First-principles data

| compound | space group | system | functional | off-center displacement of Ca [angstrom] |
|---|---|---|---|---|
| rutile SnO2 | P42/mnm | Ca on Sn's site, charge -2 | r2SCAN | 0.00 |